Computed values

crystal	symmetry	method	result
Ca3Zn2Ga	P4/mmm	r2SCAN meta-GGA	Ca 3d PDOS at E_F (states/eV/Ca atom) 0.45; Zn 3d PDOS at E_F (states/eV/Zn atom) 0.004; Ga 4s PDOS at E_F (states/eV/Ga atom) 0.036; Ga 4p PDOS at E_F (states/eV/Ga atom) 0.48
ScHfZn6	Amm2	r2SCAN meta-GGA	shear modulus 42.5 GPa; modulus of elasticity in tension 112 GPa; Poisson's ratio 0.32; ρ 8.04 g/cm3; bulk modulus −V(∂P/∂V) 101 GPa; universal anisotropy index (5G_V/G_R + K_V/K_R − 6) 1.4
YSc2Ru	P4/mmm	r2SCAN meta-GGA	Y 4d PDOS per atom integrated over occupied states 2.3; occupied Y 4d band center relative to the Fermi level -0.98 eV; Sc 3d PDOS per atom integrated over occupied states 1.7; occupied Sc 3d band center relative to the Fermi level -1.75 eV; Ru 4d PDOS per atom integrated over occupied states 7.5; occupied Ru 4d band center relative to the Fermi level -2.22 eV
CsMn2O4	Pmmn	r2SCAN+U	density of states effective mass for electrons 0.81 m0; effective density of states in the conduction band at 300 K 1.8e+19 per cm³; E(next same-spin CB) − E(lowest CB) 0.00 eV; energy offset to the CBM of the other spin channel 0.79 eV; effective mass of holes 2.3 m0; density of states effective mass of holes 2.2 m0